With DFT-PBEsol, we obtain for Y at a substitutional site (Y_Co) in face-centered cubic Co a local moment on the solute of -0.2 μB and a change in the total moment from the defect of -4.6 μB.